First-principles data

| compound | system | method | remark | result |
|---|---|---|---|---|
| amorphous Si3N4 with 4.3 NH2 and 4.3 NH per nm² | reaction [C2H4S2]H* + Ru(EtCp)2 → [C2H4S2]Ru(EtCp)* + EtCpH (Ru(EtCp)2 = bis(ethylcyclopentadienyl)ruthenium) at a full inhibitor layer of 1,2-ethanedithiol (bound by ethanedithiol + NH2* → C2H5S2* + NH3; 3.4 per nm²), 1.16 nm² cell, gas at 10 Pa | transition-state theory on rev-vdW-DF2//r²SCAN+rVV10 | not checked against measurements; crowded by its periodic images; its edge-sharing tetrahedra may be unusually reactive; one patch of a glass that a learned potential made; the reference layer relaxed to a lower form; the slab has a lower form; with estimated vibrations | log10 of the site-normalized net reaction rate in s⁻¹ at 150 °C, with competing channels neglected -11.7; log10 of the site-normalized net reaction rate in s⁻¹ at 250 °C, with competing channels neglected -9.6; log10 of the site-normalized net reaction rate in s⁻¹ at 350 °C, with competing channels neglected -8.1 |
| Cu (111), bare | reaction Ru(EtCp)2 → C14H17Ru* + H* (by C-H scission; Ru(EtCp)2 = bis(ethylcyclopentadienyl)ruthenium) at a full inhibitor layer of butylsilane (bound by SiH3(nBu) → SiC4H11* + ½ H2; 6.1 per nm²), 1.48 nm² supercell, gas pressure 10 Pa | transition-state theory on rev-vdW-DF2//r²SCAN+rVV10 | not checked against measurements; a surface atom is drawn up, over an unknown barrier; from a constrained structure, not a true saddle; the final products' energy is unknown; with estimated vibrations | log10 of the site-normalized net reaction rate in s⁻¹ at 150 °C, with competing channels neglected -51.9; log10 of the site-normalized net reaction rate in s⁻¹ at 250 °C, with competing channels neglected -42.1; log10 of the site-normalized net reaction rate in s⁻¹ at 350 °C, with competing channels neglected -35.4 |
| a-HfO2 (6.7 OH/nm²) | reaction O-H* + Hf(NMe2)4 → O-Hf(NMe2)3* + HNMe2 (Hf(NMe2)4 = tetrakis(dimethylamido)hafnium) at a full inhibitor layer of HCOOH (bound by HCOOH + OH* → CHO2* + H2O; 6.7 per nm²), less one molecule per cell,, 1.19 nm² supercell, gas pressure 10 Pa | transition-state theory on optB88-vdW//r²SCAN+rVV10 | not checked against measurements; a lower path may exist; an unconfirmed saddle; one patch of a glass that a learned potential made; other bonds change too; the inhibitors move aside, over an unknown barrier; with estimated vibrations | log10 of the site-normalized net reaction rate in s⁻¹ at 150 °C, with competing channels neglected 4.1; log10 of the site-normalized net reaction rate in s⁻¹ at 250 °C, with competing channels neglected 3.1; log10 of the site-normalized net reaction rate in s⁻¹ at 350 °C, with competing channels neglected 1.6 |
| clean (100)-oriented TiN surface | reaction MoCl5 → MoCl4* + Cl* at a full inhibitor layer of phenylphosphonic acid (bound by PhPO3H2 → PC6H6O3* + ½ H2; 4.5 per nm²), less one molecule per cell,, 1.78 nm² supercell, gas pressure 10 Pa | transition-state theory on r²SCAN+rVV10 | not checked against measurements; a product has no bond to the surface, and might desorb; each molecule is taken to wait as the bound ion; from a constrained structure, not a true saddle; the adsorbed precursor is ionized, so this holds only at about one per cell; the product can fall back, so it assumes a further step that takes 1 s; the top may be a constrained point on the way into the layer; with estimated vibrations | log10 of the site-normalized net reaction rate in s⁻¹ at 250 °C, with competing channels neglected 1.1; log10 of the site-normalized net reaction rate in s⁻¹ at 400 °C, with competing channels neglected 0.4; log10 of the site-normalized net reaction rate in s⁻¹ at 550 °C, with competing channels neglected -0.6 |
| hydroxylated wurtzite ZnO(0001) (5.6 bridging OH/nm²) | reaction O-H* + Ru(EtCp)2 → O-Ru(EtCp)* + EtCpH (Ru(EtCp)2 = bis(ethylcyclopentadienyl)ruthenium) at a full inhibitor layer of (dimethylamino)trimethylsilane (bound by SiMe3(NMe2) + H* → SiC3H9* + C2H7N; 2.8 per nm²), less one molecule per cell,, 1.44 nm² supercell, gas pressure 10 Pa | transition-state theory on rev-vdW-DF2//r²SCAN+rVV10 | not checked against measurements; an unconfirmed saddle; the polar slab has an unscreened field; the separated products may be too high; with estimated vibrations | log10 of the site-normalized net reaction rate in s⁻¹ at 150 °C, with competing channels neglected -19.9; log10 of the site-normalized net reaction rate in s⁻¹ at 250 °C, with competing channels neglected -16.4; log10 of the site-normalized net reaction rate in s⁻¹ at 350 °C, with competing channels neglected -14.0 |
| bare Ru(0001) | reaction Ru(acac)3 → Ru(acac)2* + acac* (Ru(acac)3 = tris(acetylacetonato)ruthenium) at a full inhibitor layer of aniline (bound by aniline → C6H6N* + ½ H2; 1.9 per nm²), 1.57 nm² cell, gas at 10 Pa | transition-state theory on optB88-vdW//r²SCAN+rVV10 | not checked against measurements; an unconfirmed saddle; its electronic state is in doubt; the product can fall back, so it assumes a further step that takes 1 s; with estimated vibrations | log10 of the site-normalized net reaction rate in s⁻¹ at 150 °C, with competing channels neglected -14.1; log10 of the site-normalized net reaction rate in s⁻¹ at 250 °C, with competing channels neglected -14.9; log10 of the site-normalized net reaction rate in s⁻¹ at 350 °C, with competing channels neglected -15.5 |
| Ir (111), bare | reaction Hf(NMe2)4 → C8H23HfN4* + H* (by C-H scission; Hf(NMe2)4 = tetrakis(dimethylamido)hafnium) at a full inhibitor layer of (dimethylamino)trimethylsilane (bound by SiMe3(NMe2) → SiC5H14N* + ½ H2; 1.9 per nm²), 1.59 nm² supercell, gas pressure 10 Pa | transition-state theory on r²SCAN+rVV10 | not checked against measurements; assumes that the H is carried off; with estimated vibrations | log10 of the site-normalized net reaction rate in s⁻¹ at 150 °C, with competing channels neglected -9.8; log10 of the site-normalized net reaction rate in s⁻¹ at 250 °C, with competing channels neglected -9.4; log10 of the site-normalized net reaction rate in s⁻¹ at 350 °C, with competing channels neglected -9.1 |
| Si(100) (2×1) reconstructed surface with every dimer atom capped by one H | reaction Mo(NtBu)2(NMe2)2 → MoC12H30N4(H)* (in which the surface's Si-H bond parts, with what it took from the surface in brackets; Mo(NtBu)2(NMe2)2 = bis(tert-butylimido)bis(dimethylamido)molybdenum), 2.36 nm² supercell, gas pressure 10 Pa | transition-state theory on ωB97M-V//r²SCAN+rVV10 | r2SCAN+rVV10 missed its lab check on sticking probabilities; from a constrained structure, not a true saddle; other bonds change too; the product can fall back, so it assumes a further step that takes 1 s; with estimated vibrations | log10 of the site-normalized net reaction rate in s⁻¹ at 150 °C, with competing channels neglected -7.4; log10 of the site-normalized net reaction rate in s⁻¹ at 250 °C, with competing channels neglected -9.0; log10 of the site-normalized net reaction rate in s⁻¹ at 350 °C, with competing channels neglected -10.0; log10 of the site-normalized net reaction rate in s⁻¹ at 450 °C, with competing channels neglected -10.7 |
| (2×1)-reconstructed Si0.5Ge0.5(100) with each dimer atom capped by one H | reaction Ge-H* + Si3H8 → Ge-SiH3* + SiH3(SiH3), 1.22 nm² supercell, gas pressure 10 Pa | transition-state theory on optB88-vdW//r²SCAN+rVV10 | r2SCAN+rVV10 missed its lab check on sticking probabilities; one random arrangement of the alloy; with estimated vibrations | log10 of the site-normalized net reaction rate in s⁻¹ at 150 °C, with competing channels neglected -19.6; log10 of the site-normalized net reaction rate in s⁻¹ at 250 °C, with competing channels neglected -16.1; log10 of the site-normalized net reaction rate in s⁻¹ at 350 °C, with competing channels neglected -13.6; log10 of the site-normalized net reaction rate in s⁻¹ at 450 °C, with competing channels neglected -11.8 |
| a-SiO2 (4.1 OH/nm²) | reaction O-[C10H23Si]* + MoO2Cl2 → O-MoOCl2(O[C10H23Si])* at a full inhibitor layer of (dimethylamino)dimethyl(octyl)silane (bound by SiMe2(nOct)(NMe2) + H* → SiC10H23* + C2H7N; 2.8 per nm²), less one molecule per cell,, 1.45 nm² supercell, gas pressure 10 Pa | transition-state theory on ωB97M-V//r²SCAN+rVV10 | not checked against measurements; one patch of a glass that a learned potential made; the product can fall back, so it assumes a further step that takes 1 s; the reference layer relaxed to a lower form; the slab has a lower form; with estimated vibrations | log10 of the site-normalized net reaction rate in s⁻¹ at 250 °C, with competing channels neglected -11.8; log10 of the site-normalized net reaction rate in s⁻¹ at 400 °C, with competing channels neglected -11.8; log10 of the site-normalized net reaction rate in s⁻¹ at 550 °C, with competing channels neglected -12.3 |
| Ge(100) (2×1) reconstructed surface with every dimer atom capped by one H | reaction Ge-H* + B2H6 → Ge-B2H5* + H2, 1.28 nm² supercell, gas pressure 10 Pa | transition-state theory on HSE06-D3(BJ)//r²SCAN+rVV10 | r2SCAN+rVV10 missed its lab check on sticking probabilities; a higher saddle may lie on the way; other bonds change too; the saddle may be that of another motion | log10 of the site-normalized net reaction rate in s⁻¹ at 150 °C, with competing channels neglected -10.6; log10 of the site-normalized net reaction rate in s⁻¹ at 250 °C, with competing channels neglected -8.2; log10 of the site-normalized net reaction rate in s⁻¹ at 350 °C, with competing channels neglected -6.6; log10 of the site-normalized net reaction rate in s⁻¹ at 450 °C, with competing channels neglected -5.4 |
| W (110), bare | reaction Mo(C6H6)2 → C12H11Mo* + H* (by C-H scission) at a full inhibitor layer of butanethiol (bound by BuSH → C4H9S* + ½ H2; 6.1 per nm²), 1.48 nm² supercell, gas pressure 10 Pa | transition-state theory on optB88-vdW//r²SCAN+rVV10 | not checked against measurements; a structure isn't fully relaxed; from a constrained structure, not a true saddle; the final products' energy is unknown; the inhibitors move aside, over an unknown barrier; with estimated vibrations | log10 of the site-normalized net reaction rate in s⁻¹ at 150 °C, with competing channels neglected -71.8; log10 of the site-normalized net reaction rate in s⁻¹ at 250 °C, with competing channels neglected -58.3; log10 of the site-normalized net reaction rate in s⁻¹ at 350 °C, with competing channels neglected -49.0 |
| a-Al2O3 (7.2 OH/nm²) | reaction WOCl4 → WOCl3* + Cl* at a full inhibitor layer of aniline (bound by aniline + OH* → C6H6N* + H2O; 4.5 per nm²), 1.11 nm² supercell, gas pressure 10 Pa | transition-state theory on optB88-vdW//r²SCAN+rVV10 | not checked against measurements; from a constrained structure, not a true saddle; one patch of a glass that a learned potential made; the final products' energy is unknown; the slab has a lower form; with estimated vibrations | log10 of the site-normalized net reaction rate in s⁻¹ at 250 °C, with competing channels neglected -39.2; log10 of the site-normalized net reaction rate in s⁻¹ at 400 °C, with competing channels neglected -30.9; log10 of the site-normalized net reaction rate in s⁻¹ at 550 °C, with competing channels neglected -25.5 |
| bare Mo(110) | reaction MoO2Cl2 → MoO2Cl* + Cl* at a full inhibitor layer of (dimethylamino)dimethyl(3,3,3-trifluoropropyl)silane (bound by SiMe2(C2H4CF3)(NMe2) → SiC7H15NF3* + ½ H2; 2.0 per nm²), less one molecule per cell,, 1.54 nm² cell, gas at 10 Pa | transition-state theory on optB88-vdW//r²SCAN+rVV10 | not checked against measurements; the product can fall back, so it assumes a further step that takes 1 s; with estimated vibrations | log10 of the site-normalized net reaction rate in s⁻¹ at 250 °C, with competing channels neglected -1.8; log10 of the site-normalized net reaction rate in s⁻¹ at 400 °C, with competing channels neglected -1.4; log10 of the site-normalized net reaction rate in s⁻¹ at 550 °C, with competing channels neglected -1.2 |
| disordered RuO2 layer on Ru(0001), with 3.8 OH per nm² (a model of ruthenium's native oxide) | reaction C3H9OSi* + H2 → C3H10OSi + H* at a full inhibitor layer of (dimethylamino)trimethylsilane (bound by SiMe3(NMe2) + H* → SiC3H9* + C2H7N; 2.5 per nm²), 1.57 nm² supercell, gas pressure 10 Pa | transition-state theory on r²SCAN+rVV10 | this method missed its lab check on layers' densities and losses; an unconfirmed saddle; one patch of a glass that a learned potential made; the loss may only thin the layer; the saddle covers only part of the step; the top comes before the co-reactant splits; with estimated vibrations | log10 of the site-normalized net reaction rate in s⁻¹ at 150 °C, with competing channels neglected -2.2; log10 of the site-normalized net reaction rate in s⁻¹ at 250 °C, with competing channels neglected -0.3; log10 of the site-normalized net reaction rate in s⁻¹ at 350 °C, with competing channels neglected 0.8; log10 of the site-normalized net reaction rate in s⁻¹ at 450 °C, with competing channels neglected 1.3 |
| a-MoO3 with 4.1 OH/nm² (Mo native oxide model) | reaction Ru(tmm)(CO)3 → Ru(tmm)(CO)2* + CO (Ru(tmm)(CO)3 = tricarbonyl(trimethylenemethane)ruthenium) at a full inhibitor layer of aniline (bound by aniline + OH* → C6H6N* + H2O; 2.7 per nm²), less one molecule per cell,, 1.46 nm² supercell, gas pressure 10 Pa | transition-state theory on rev-vdW-DF2//r²SCAN+rVV10 | not checked against measurements; a structure isn't fully relaxed; from a constrained structure, not a true saddle; one patch of a glass that a learned potential made; with estimated vibrations | log10 of the site-normalized net reaction rate in s⁻¹ at 150 °C, with competing channels neglected -13.9; log10 of the site-normalized net reaction rate in s⁻¹ at 250 °C, with competing channels neglected -11.2; log10 of the site-normalized net reaction rate in s⁻¹ at 350 °C, with competing channels neglected -9.3 |
| amorphous Ta2O5 at an OH density of 4.7 nm⁻², with the O-Ru(C5H5)* product of RuCp2 + O-H* → O-Ru(C5H5)* + CpH | reaction Ru(C5H5)* + H2 → RuH(C5H5)* + H* (with that H on an atom that held the fragment), 1.27 nm² supercell, gas pressure 10 Pa | transition-state theory on rev-vdW-DF2//r²SCAN+rVV10 | not checked against measurements; a bond of the adsorbed molecule is much longer than in the gas; one patch of a glass that a learned potential made; the adsorbed and transition states count from slightly different forms of the surface; the product can fall back, so it assumes a further step that takes 1 s; the slab has a lower form | log10 of the site-normalized net reaction rate in s⁻¹ at 150 °C, with competing channels neglected -12.2; log10 of the site-normalized net reaction rate in s⁻¹ at 250 °C, with competing channels neglected -11.9; log10 of the site-normalized net reaction rate in s⁻¹ at 350 °C, with competing channels neglected -11.6; log10 of the site-normalized net reaction rate in s⁻¹ at 450 °C, with competing channels neglected -11.5 |
| Co (0001), bare | reaction C4H10O3P* + H2 → BuPO3H2 + H* at a full inhibitor layer of butylphosphonic acid (bound by BuPO3H2 → PC4H10O3* + ½ H2; 5.4 per nm²), 1.47 nm² supercell, gas pressure 10 Pa | transition-state theory on rev-vdW-DF2//r²SCAN+rVV10 | r2SCAN+rVV10 missed its lab check on layers' densities and losses; the loss may only thin the layer | log10 of the site-normalized net reaction rate in s⁻¹ at 150 °C, with competing channels neglected -7.7; log10 of the site-normalized net reaction rate in s⁻¹ at 250 °C, with competing channels neglected -5.7; log10 of the site-normalized net reaction rate in s⁻¹ at 350 °C, with competing channels neglected -4.4; log10 of the site-normalized net reaction rate in s⁻¹ at 450 °C, with competing channels neglected -3.4 |
| clean TiSi2(001) with the C54 structure | reaction C5H13O2Si* → C3H7* + C2H6O2Si* at a full inhibitor layer of trimethoxy(propyl)silane (bound by Si(nPr)(OMe)3 → SiC5H13O2* + CH3O*; 1.3 per nm²), A = 1.57 nm² per cell | transition-state theory on r²SCAN+rVV10 | this method missed its lab check on layers' densities and losses; other bonds change too; the product can fall back, so it assumes a further step that takes 1 s; the products may lie far above their lowest places; the slab has a lower form; with estimated vibrations | log10 of the site-normalized net reaction rate in s⁻¹ at 150 °C, with competing channels neglected -10.6; log10 of the site-normalized net reaction rate in s⁻¹ at 250 °C, with competing channels neglected -8.6 |